Computed values

At the r2SCAN+rVV10 level, the reaction SiH4(g) → SiH3* + H* (dissociative adsorption) at neighbouring atoms of two dimers in one row (bare Si and bare Si) on bare silicon (001) wafer surface, 2×1 reconstructed (2.36 nm² surface cell) (remark: this method missed its lab check on barriers; a state with two lone dangling bonds may have a lower, spin-polarized form) shows a transition-state energy relative to the adsorbed state of 0.42 eV, an E_TS − E(separated reactants) of -0.01 eV, a reverse activation barrier E_a(rev) of 2.13 eV and an overall activation energy, largest rise from any state to a later one of 0.42 eV.
According to r2SCAN+rVV10, the reaction O-SiPh(OMe)2* + H2O → O-Si(OH)(OMe)2* + C6H6 (co-reactant's ligand exchange; following O-H* + SiPh(OMe)3 → O-SiPh(OMe)2* + MeOH; the grafted Si is bonded to one O of the surface) on α-cristobalite SiO₂(101) with single silanols (one OH per surface Si) at 4.9 per nm² (1.63 nm² surface cell) (remark: this method missed its lab check on barriers) has a transition-state energy relative to the adsorbed state of 2.08 eV, an E_TS − E(separated reactants) of 1.31 eV and a reverse barrier from the adsorbed products of 2.55 eV.
According to r2SCAN+rVV10, the reaction Si-H* + SiHCl3 → Si-Cl* + SiH2Cl2 on Si₀.₅Ge₀.₅(100)-(2×1):H (1 H per dimer atom) (1.22 nm² supercell) (remark: this method missed its lab check on barriers; one random arrangement of the alloy) has a ΔE‡ (from the adsorbed state) of 1.52 eV and an energy of the transition state with respect to the separated reactants of 1.21 eV.
According to optB88-vdW//r2SCAN+rVV10, the reaction O-H* + RuO4 → O-RuO3(OH)* on (0001) surface of β-Si₃N₄ with 6.0 OH and 6.0 NH groups per square nanometre (1.50 nm² supercell) (remark: r2SCAN+rVV10 missed its lab check on barriers; the slab has a lower form) has a ΔE‡ (from the adsorbed state) of 1.19 eV and an energy of the transition state with respect to the separated reactants of 0.73 eV.
At the ωB97M-V//r2SCAN+rVV10 level, the reaction O-H* + AlCl3 → O-AlCl2* + HCl (first ligand exchange) on hydroxylated alpha-Al₂O₃ (0001) surface with 15.3 bridging OH groups per square nanometre (1.37 nm² surface cell) (remark: r2SCAN+rVV10 missed its lab check on barriers) shows a transition-state energy relative to the adsorbed state of 1.20 eV, an E_TS − E(separated reactants) of -1.79 eV, a reverse barrier from the adsorbed products of 0.37 eV and an effective energy barrier including the desorption step (largest climb from any state to any later state) of 1.34 eV.
According to optB88-vdW//r2SCAN+rVV10, the reaction OctSH → C8H17S* + H* (by C-H scission; OctSH = 1-octanethiol) on bare W(110) (1.48 nm² cell) (remark: r2SCAN+rVV10 missed its lab check on barriers; crowded by its periodic images) has a ΔE‡ (from the adsorbed state) of 0.93 eV and an energy of the transition state with respect to the separated reactants of -1.37 eV.
At the HSE06-D3(BJ)//r2SCAN+rVV10 level, the reaction S-H* + SiMe3(NMe2) → S-SiMe3* + HNMe2 (first ligand exchange) on SH/H-terminated Ge(100)-(2×1), one of each per dimer, with all SH groups on the same side of the dimer row (1.28 nm² surface cell) (remark: r2SCAN+rVV10 missed its lab check on barriers; a barrierless path may exist; a lower path may exist; the saddle covers only part of the step) shows an activation energy from an intermediate of 0.72 eV, an E_TS − E(separated reactants) of -0.05 eV, a reverse barrier from the adsorbed products of 0.96 eV and an effective energy barrier including the desorption step (largest climb from any state to any later state) of 0.72 eV.
At the r2SCAN+rVV10 level, the reaction Si2H6(g) → Si2H5* + H* (dissociative adsorption) at the two atoms of one dimer (bare Ge and bare Ge) on clean Si₀.₇₅Ge₀.₂₅(001)-(2×1) with a_in-plane = a_Si (ε = −1.0%) (2.36 nm² surface cell) (remark: this method missed its lab check on barriers; one random arrangement of the alloy) shows a transition-state energy relative to the adsorbed state of 0.50 eV, an E_TS − E(separated reactants) of -0.09 eV, a reverse activation barrier E_a(rev) of 1.81 eV and an overall activation energy, largest rise from any state to a later one of 0.50 eV.
At the RPBE//r2SCAN+rVV10 level, the etch step *In + *OH + HCl(g) → *In-Cl + H2O(g) (HCl turning OH into H2O, with its Cl going to In; once the site has reacted with 1 HCl) on clean amorphous InGaZnO₄ surface (1.16 nm² surface cell) (remark: not checked against measurements; one patch of a glass that a learned potential made; the reference surface relaxed to a lower form) shows a ΔE‡ relative to the adsorbed state of 0.34 eV and an E_TS − E_separated reactants of 0.18 eV.
At the rev-vdW-DF2//r2SCAN+rVV10 level, the reaction SiCl2(g) + Cl* → SiCl3* (insertion in a surface bond) at a surface Si atom on Cl-covered Si(001)-(2×1) whose reaction site has one C atom directly underneath (2.36 nm² surface cell) (remark: not checked against measurements) shows a transition-state energy relative to the adsorbed state of 0.33 eV, an E_TS − E(separated reactants) of 0.04 eV, a reverse activation barrier E_a(rev) of 1.09 eV and an overall activation energy, largest rise from any state to a later one of 0.33 eV.
According to r2SCAN+rVV10, the reaction GeH4(g) → GeH3* + H* (dissociative adsorption; GeH3 goes to the N atom and H to the Ga atom) at two bonded surface atoms (bare Ga and bare N) on unpassivated clean GaN(101̄0) surface (1.32 nm² surface cell) (remark: this method missed its lab check on barriers) has a transition-state energy relative to the adsorbed state of 0.42 eV, an E_TS − E(separated reactants) of -0.05 eV, a reverse activation barrier E_a(rev) of 1.99 eV and an overall activation energy, largest rise from any state to a later one of 0.42 eV.
At the rev-vdW-DF2 on r2SCAN+rVV10 geometries level, the reaction Ca-O + H2O → Ca-OH + H-O of one molecule with one Ca-O bond in vitreous CaMgSi₂O₆ (reaction at the bond whose TS lies lowest of those examined) (remark: barely checked against measurements; a learned potential made the glass; probably about 0.2 eV too low, to judge by coupled cluster on molecules; the search is unsure in glasses with a metal; the molecule may have easier ways to react) shows a barrier to reaction from the molecule's energetically most favourable state beside the bond of 0.23 eV.
At the optB88-vdW//r2SCAN+rVV10 level, the reaction Si(nBu)(OH)3 → Si(nBu)(OH)2* + OH* (Si(nBu)(OH)3 = butyltrihydroxysilane) on clean molybdenum (110) surface (1.12 nm² supercell) (remark: r2SCAN+rVV10 missed its lab check on barriers) shows a ΔE‡ (from the adsorbed state) of 0.16 eV and an energy of the transition state with respect to the separated reactants of -1.59 eV.
At the r2SCAN+rVV10 level, the reaction SiMe(NMe2)3 → C7H20N3Si* + H* (by C-H scission, with the H going to the surface's N; SiMe(NMe2)3 = tris(dimethylamino)(methyl)silane) on bare TiN(100) (1.16 nm² cell) (remark: this method missed its lab check on barriers) shows a ΔE‡ (from the adsorbed state) of 1.09 eV and an energy of the transition state with respect to the separated reactants of -0.22 eV.